crystal & symmetry & system & functional & remark & result \\
\hline
NbNiSn & #194 & - & PBEsol & - & mean density of states in a window of roughly ±0.4 eV centred on E$_{F}$ 0.863 states/eV per atom \\
BaPtTe & #194 & neutral barium vacancy (V$_{Ba}$), 24-atom cell, from the pure elements & PBEsol & doubtful & E$_{f}$ 3.63 eV \\